{"formula": "Ca3PtCu", "sg": "P21/m", "xc": "r²SCAN", "mean distance between the platinum site and the 8 closest atoms [angstrom]": 3.053}
{"formula": "MoCo2PtSi5", "sg": "Cm", "xc": "r²SCAN", "mean distance between the platinum site and the 8 closest atoms [angstrom]": 2.485}